According to LAK on r2SCAN geometries, a Zn atom (bonded to 4 O; to 5 O without the defect; 3.89 Å from the defect) at an O vacancy (charge +2; the missing O was bonded to 1 Ga and 3 Zn; nearest metals Ga at 2.1 Å, Zn at 2.3 Å, Zn at 2.4 Å, Zn at 2.5 Å and Zn at 3.2 Å) in amorphous Ga-Zn oxide (Ga:Zn = 1:2) (remark: such values missed their lab check; a learned potential made the glass) has a quadrupole coupling C_Q of ⁶⁷Zn of -21.3 MHz.

At the r2SCAN with semicore states level, a Zn atom (bonded to 4 O at 1.92 to 2.07 Å) in indium zinc oxide (amorphous, 1 In per 5 Zn) (defect-free quenched configuration #3) (remark: such values missed their lab check; a learned potential made the glass) shows a quadrupole coupling C_Q of ⁶⁷Zn of 22.7 MHz.

At the LAK on r2SCAN geometries level, a Zn atom (bonded to 3 O and 1 H; to 4 O without the defect; 1.68 Å from the defect) at an O vacancy holding one H (charge +1; as H on metal; the missing O was bonded to 1 In, 1 Ga and 2 Zn; nearest metals Zn at 1.9 Å, Zn at 2.0 Å, Ga at 2.4 Å, In at 2.4 Å and Zn at 2.9 Å) in amorphous In-Ga-Zn oxide (In:Ga:Zn = 1:3:6) (remark: such values missed their lab check; a learned potential made the glass) shows a quadrupole coupling C_Q of ⁶⁷Zn of -17.1 MHz.

According to LAK on r2SCAN geometries, a Zn atom (bonded to 4 O; 3.71 Å from the defect) at an O vacancy holding one H (charge -1; as H on metal; the missing O was bonded to 2 Ga and 1 Zn; nearest metals Ga at 1.4 Å, Ga at 1.6 Å, Zn at 1.7 Å, Zn at 3.2 Å and Zn at 3.3 Å) in gallium zinc oxide (amorphous, 1 Ga per 5 Zn) (remark: such values missed their lab check; a learned potential made the glass; it may ionize in a larger cell; metals trap two of the electrons, and in HSE06 such forms are almost never as stable as charge +1) has a quadrupole coupling C_Q of ⁶⁷Zn of -24.4 MHz.